Calculated properties

According to HSE06@PBE, BaSrZr2O6 [P4/mmm] (-0.75% biaxial strain in the (001) plane) has a calculated band gap of 5.13 eV.
At the r2SCAN level, PbFCl-type SrFCl shows a hole effective mass (harmonic mean over directions) of 1.562 m0.
At the PBEsol level, NbV2W3 [Cmmm] (remark: doubtful: the k-mesh, or the interpolation on it, may be too coarse) shows a mean density of states in a window of roughly ±0.2 eV centred on E_F of 0.792 states/eV per atom.
According to PBEsol, NiAs-type chromium antimonide [#194] (P = 5 GPa) (remark: without LO-TO splitting) has a top zone-centre optical mode of 295 1/cm.
According to rev-vdW-DF2, PbSnS3 [R3m] (+1.6% biaxial strain in the (0001) plane) has a unit-cell parameter a of 3.889 Å, a unit cell dimension c of 28.12 Å, a ρ_calc of 5.710 g/cm³, a mean nearest-neighbour distance of 2.673 Å, a distance from tin to the closest atom in its first coordination shell of 2.637 Å and a longest center-to-vertex distance in the Sn coordination polyhedron of 2.696 Å. Measurements on unstrained PbSnS3 (orthorhombic, Pnma) find a density of 5.96 g/cm³.
According to MACE-MPA-0 (machine-learned potential), a nanosheet of ordered GaSe0.5S0.5 (remark: without LO-TO splitting) has a top zone-centre optical mode of 301 1/cm.
According to r2SCAN, monoclinic LuScSi2O7 [#5] has a calculated band gap of 5.27 eV.
According to BLYP, L12 SnPd3 [#221] has a longitudinal sound velocity v_l (polycrystalline) of 3.969 km s⁻¹, a transverse elastic wave velocity in the polycrystal of 1.924 km s⁻¹ and an elastic-constant Debye temperature T_D of 246.6 K.